Simulation summary

cubic Co1 Cr1 Fe1 Ga1 (space group F-43m, cubic), (110) facet, 8.0 Å film
functional: HISS
theoretical electronic band gap: 0.00 eV

hexagonal Ir1 Sb1 (space group P6_3/mmc, hexagonal), (11-20) facet, 6.0 Å film
functional: PBEsol
theoretical electronic band gap: 0.00 eV

orthorhombic Cd4 Hg1 S3 Se2 (space group Imm2, orthorhombic), (100) facet, 8.4 Å film
functional: PBEsol
theoretical electronic band gap: 1.29 eV

orthorhombic Al1 Pt5 Zn2 (space group Pbam, orthorhombic), (100) facet, 13.5 Å film
functional: r2SCAN+SOC
theoretical electronic band gap: 0.00 eV